Calculated properties

* one N atom in Ru(10-11) (substitutional site, top surface layer), N shifts off the site during geometry optimization: r2SCAN+rVV10 on rescaled rev-vdW-DF2 geometries (remark: the same calculation in rev-vdW-DF2 missed its lab check on pure metals) substitution energy (N taken from gaseous NH3 minus 3/2 H2, Ru returned to solid Ru) 0.99 eV, segregation energy (from the like site 4.4 Å deep, negative if this site is favored) -3.27 eV
* amorphous indium gallium zinc oxide with an atomic ratio of In:Ga:Zn = 1:1:2, Zn atom (bonded to 3 O; to 4 O without the defect; 2.53 Å from the defect) at an O vacancy (charge +2; the missing O was bonded to 1 In and 3 Zn; nearest metals In at 2.1 Å, Zn at 2.3 Å, Zn at 2.5 Å, Zn at 2.8 Å and Ga at 3.4 Å): DFT (r2SCAN) (remark: not checked against measurements; a learned potential made the glass; without the cell's charged background, about 0.2 eV higher per unit of positive charge; with the core hole its sign may differ) initial-state Zn 1s binding-energy shift (relative to its element's mean in the defect-free film) 0.68 eV, initial-state Zn 1s binding-energy shift (relative to the same atom without the defect) 0.58 eV
* HfO2(-111) (monoclinic, clean surface), surface Hf atom (bonded to 6 O, and to S of the adsorbate; 1.3 Å below the adsorbate-free surface's top heavy atom) beside reacted H2S (split into SH (on Hf) and H (on O)), surface coverage 0.76 nm⁻²: r2SCAN+rVV10 (remark: other products may be lower) shortest bond length Hf-O 2.06 Å, longest bond length Hf-O 2.27 Å, bond length Hf-S (to the adsorbate) 2.57 Å
* a-InGaZnO4 (cooling rate 3 K/ps), O atom (bonded to 2 In and 2 Ga at 1.86 to 2.16 Å), undefected host, quenched structure no. 5: HSE06 on r2SCAN geometries (remark: such values missed their lab check; a learned potential made the glass) quadrupole coupling C_Q of ¹⁷O -3.12 MHz
* Ag at the Σ13 (510)[001] symmetric tilt grain boundary in fcc Cu, substituting on the most open Cu site, one solute atom per 0.98 nm²: DFT (r2SCAN) (remark: this method missed its lab check) segregation energy from a substitutional site in bulk Cu (negative if bound) -0.89 eV
* α-Al2O3 (R-3c), Be on Al's site: DD-RSH-CAM (remark: this method missed its lab check on levels) zero phonon line (electron capture at charge 0) 7.33 eV, relaxation energy (electron capture at charge 0) 1.64 eV, mean phonon energy (electron capture at charge 0) 78 meV, lower bound on the Huang Rhys factor (electron capture at charge 0) 20.9, classical barrier to nonradiative capture (electron capture at charge 0) 4.95 eV, emission peak if radiative (electron capture at charge 0) 5.69 eV
* single Ir atom on unsupported monolayer hexagonal BN with a six-atom ring hole passivated by 6 H, one per rim atom: r2SCAN+rVV10 (remark: this method missed its lab check; the top is a crossing of two electronic states) energy relative to the free atom (at the transition state for passing through) -1.37 eV, energy relative to bulk Ir (at the transition state for passing through) 6.21 eV, energy relative to an adatom on the pristine sheet (at the transition state for passing through) -0.30 eV
* monolayer MoS2 with 8.6 S per nm² replaced by O, reaction S(surface) + H2O(g) → O(surface) + H2S(g), 1.40 nm² slab cell: HSE06//r2SCAN+rVV10 (remark: not checked against measurements) mean reaction energy (from zero up to this coverage) 1.60 eV, mean reaction energy (from 5.7 per nm² up to this coverage) 1.77 eV
* C DB (C3≡C•, central C on a top-layer Si site) near the SiO2/4H-SiC interface (polar faces, model 4), 0.9 Å into the 4H-SiC from interface 1, the Si face, (0001), of 4H-SiC against SiO2, total charge -1, reaction: C-H + H in a bond of the channel → bare C + H2: HISS (remark: one path at one site in one model; the bonds that change differ from those named; the same calculation in HSE06 missed its lab check) energy of the initial state relative to the neutral dangling bond alone, H2 in the gas and an electron at the conduction edge of 4H-SiC -1.12 eV, energy of the transition state relative to the neutral dangling bond alone, H2 in the gas and an electron at the conduction edge of 4H-SiC 0.85 eV, energy of the final state relative to the neutral dangling bond alone, H2 in the gas and an electron at the conduction edge of 4H-SiC 0.38 eV
* pre-reactive complex of the abstraction Ga(CH3)3 + Cl → Ga(CH2)(CH3)2 + HCl in the gas phase, doublet state: ωB97X-D3(BJ) entropy at 298 K and 1 bar relative to the separated reactants -97.3 J/(mol K), Ga-Cl distance (additional bond between the two reactants) 2.19 Å, Ga-Cl Mayer bond order (additional bond between the two reactants) 1.00, total Hirshfeld charge on the first reactant's atoms 0.30 e, net spin population on the first reactant's atoms 0.97
* gas-phase reaction GeH3Cl → GeH3 + Cl: PBE0-D3(BJ) Ge-Cl distance to the leaving ligand in the reactant 2.154 Å, total Wiberg-Mayer bond order to the leaving ligand 0.89, relaxed force constant of the bond that breaks 247 N/m, Bader charge on the leaving ligand in the reactant -0.58 e, electronic dissociation energy to unrelaxed fragments 408 kJ/mol
* Zr4Al3 (P6/mmm): r2SCAN with spin–orbit coupling + Boltzmann transport (remark: the same calculation in r2SCAN missed its lab check) phonon-limited resistivity at 373 K (along a) 38.8 μΩ cm, phonon-limited resistivity at 373 K (along c) 19.4 μΩ cm, phonon-limited resistivity at 373 K (averaged over directions) 29.1 μΩ cm
* clean (110)-oriented RuAl surface, intact adsorbed Ru(EtCp)2, surface coverage 1.00 nm⁻²: r2SCAN on r2SCAN+rVV10 geometries (remark: partly dissociated, with a bond stretched by over 18%; at best metastable, as a reacted form is lower) work function with the adsorbate 3.16 eV
* ThCr2Si2-type BaRh2As2 (I4/mmm), r2SCAN structure: r2SCAN with spin–orbit coupling ballistic conductance per area (across the (001) plane) 0.425 ×10¹⁵ S/m², ballistic conductance per area (across the (100) plane) 0.509 ×10¹⁵ S/m², ballistic conductance per area (across the (110) plane) 0.536 ×10¹⁵ S/m², ballistic conductance per area (across the (101) plane) 0.511 ×10¹⁵ S/m², ballistic conductance per area (across the (111) plane) 0.535 ×10¹⁵ S/m²
* interstitial Al in a-SiCN:H with 21 at.% H, most stable site in each amorphous cell, cell-averaged: DD-PBE0 on r2SCAN geometries (remark: not checked against measurements; the glass is a bond-switching model; the guest binds to a flaw of the glass in some cells) transition level above valence band (+3/+1) 0.86 eV
* In-on-Al substitutional defect near the amorphous Al2O3/amorphous InGaZn4O7 heterointerface, 5.3 Å into the amorphous Al2O3 from interface 1, at a site bonded to 4 O, Fermi level at the VBM of amorphous InGaZn4O7, against tetragonal In and fcc Al: DFT (r2SCAN) (remark: one site in one model; not checked against measurements) formation energy (charge 0) 4.20 eV
* Re(0001) at a terrace loading of 3.8 F/nm², etch step *ReF5 + *F → ReF6(g) (the Re is an adatom, and takes F from the terrace), 1.05 nm² slab cell: transition-state theory on RPBE//r2SCAN+rVV10 (remark: not checked against measurements; a higher saddle may lie on the way; the products lie above the transition state) log10 of the rate constant of crossing the barrier in s⁻¹ (25 °C) -5.9, log10 of the rate constant of crossing the barrier in s⁻¹ (250 °C) 2.1, log10 of the rate constant of crossing the barrier in s⁻¹ (600 °C) 6.3
* 2H-AlN, N-on-Al antisite, total spin moment of 1 μB in the +1 charge state and 0 μB in the 0 charge state: HISS (remark: other motions may carry the capture; such barriers missed their lab check, and real ones can be far lower) Marcus capture barrier (electron capture at charge +1) 1.22 eV
* Hf0.5Zr0.5O2 with the monoclinic P21/c structure, Mg acceptors on 3.12% of the cation sublattice, O-site vacancies (1.56%) providing charge compensation, εxx = εyy = -2% referred to the polar phase's (111) plane, this phase's own lowest-energy orientation, one SQS realization, Zr16Hf15MgO63: HSE06 on r2SCAN+rVV10 geometries (remark: not checked against measurements; the monoclinic phase is strongly distorted) calculated band gap (counting any defect levels) 5.52 eV
* vacancy-compensated Fe-doped Pca2₁ Hf0.5Zr0.5O2, Fe on 12.5% of cation sites and vacancies on 3.12% of O sites, stress-free boundary conditions, one quasirandom Hf14Zr14Fe4O62 simulation cell, whole-cell polarization switching that swaps polar and spacer layers: DFT (PBEsol) (remark: not checked against measurements; an electronic state is unsure) switching barrier 67.6 meV per formula unit, energy of the reversed state relative to the start, with the dopants left in place 42.8 meV per formula unit, spontaneous polarization (half the charge switched along c) 45.3 μC/cm²
* Si(100)-(2×1) with H-Si-Si-H surface dimers (one H per dimer atom), reaction Si-H* + TiBr4 → Si-Br* + TiHBr3, in-plane cell area 1.18 nm²: rev-vdW-DF2//r2SCAN+rVV10 (remark: not checked against measurements) reaction energy (from the separated reactants to the adsorbed products) 0.56 eV, reaction energy (from the separated reactants to the separated products) 0.96 eV, desorption energy of the gaseous product 0.40 eV
* antipolar orthorhombic Pbca ZrO2 with an aluminum cation fraction of 6.25% and a compensating oxygen-vacancy concentration of 1.56% of O sites, εxx = εyy = -2% referred to the polar phase's (001) plane, this phase's own lowest-energy orientation, one SQS realization, Zr30Al2O63: DFT-LDA (remark: not checked against measurements) shortest edge of the pseudocubic cell 4.900 Å, middle edge of the pseudocubic cell 5.086 Å, longest edge of the pseudocubic cell 5.191 Å
* non-polar orthorhombic (Pbcn) Hf0.5Zr0.5O2 with Sb on 6.25% of the cation sites and compensating vacancies on 1.56% of the O sites, stress-free, one quasi-random Hf15Zr15Sb2O63 cell: r2SCAN+rVV10 (remark: not checked against measurements) shortest edge of the pseudocubic cell 4.982 Å, middle edge of the pseudocubic cell 5.210 Å, longest edge of the pseudocubic cell 5.661 Å
* Si (001) (clean, 2x1, top 3 layers Ge), reaction SiHCl3(g) → SiHCl2* + Cl* (dissociative adsorption; the two halves go to the two atoms of one dimer) at whichever two nearby dimer atoms give the lowest path (bare Ge and bare Ge), in-plane supercell area 2.36 nm²: RPBE//r2SCAN+rVV10 (remark: not checked against measurements) adsorption energy before reaction (negative if bound) 0.19 eV, reaction energy (from the separated reactants to the product) -0.57 eV
* gaseous Hf(OEt)⁺, singlet, cation of: ethoxohafnium: ωB97M-V//ωB97X-D3(BJ) electronic energy of the triplet relative to the singlet 0.65 eV
* cubic C1 Si1 (F-43m, no. 216), APB on (110), after in-plane translation away from the ideal configuration, under 2% in-plane biaxial compression: DFT (r2SCAN) (remark: not checked against measurements) fault energy 2439 mJ/m²
* Ni2Al3 (P-3m1), interstitial Al: PBEsol + dilute-defect thermodynamics (remark: not checked against measurements) effective formation energy at low temperature (stoichiometric crystal) 0.62 eV
* clean (101) face of TiO2 in the anatase structure, surface Ti atom (bonded to 5 O, and to O of the adsorbate; 0.7 Å below the adsorbate-free surface's top heavy atom) beside intact adsorbed HCOOH, surface coverage 0.86 nm⁻²: r2SCAN+rVV10 shortest bond length Ti-O 1.82 Å, longest bond length Ti-O 2.08 Å, bond length Ti-O (to the adsorbate) 2.12 Å
* the aqueous cleavage of the Si-O bond of Si(OH)3-OSn(OH)3 (a cluster model of a silicate of Sn) by HF with H3O⁺, 3 further explicit waters, etchant at 1 mol/L, its parts already together, associative path: PBE0-D3(BJ)/SMD//B3LYP-D4 (remark: this method missed its lab check; the metal has fewer neighbors than in many solids, so may react far more easily than its film; the metal may hold too few waters; forms with a further bridge, which can be much lower, were left out) Gibbs energy barrier at 25 °C (largest rise from the reactants or any minimum reached first) 49.3 kJ/mol, log10 of the Eyring rate per bond in s⁻¹ (25 °C, 1 mol/L of preassociated etchant) 4.1
* gas-phase protolysis Si(CH3)3(N(CH3)2) + N2H4 → Si(CH3)3(NHNH2) + HN(CH3)2: r2SCAN-D4//ωB97X-D3(BJ) (remark: the same calculation in ωB97M-V missed its lab check on activation energies) activation enthalpy at 298 K (from separated reactants, singlet path) 111.0 kJ/mol
* Mg-Si co-doped wurtzite AlN with 8.33% Mg and 8.33% Si on the cation sites, (0001) film, -2% biaxial strain, one Al40Mg4Si4N48 SQS: HSE06 on r2SCAN+rVV10 geometries (remark: this method missed its lab check) calculated band gap (counting any defect levels) 5.20 eV
* CH3CH* dissociation to CH3* and CH* on the Si termination of ZrSi2(021) (c < a < b setting): harmonic transition-state theory on r2SCAN+rVV10//rev-vdW-DF2 (remark: the same calculation in rev-vdW-DF2 missed its lab check on barriers) log10 of the forward rate constant in s⁻¹ (200 °C) -8.7, log10 of the forward rate constant in s⁻¹ (300 °C) -5.0, log10 of the forward rate constant in s⁻¹ (400 °C) -2.3, log10 of the backward rate constant in s⁻¹ (300 °C, per site at unit coverages) -14.3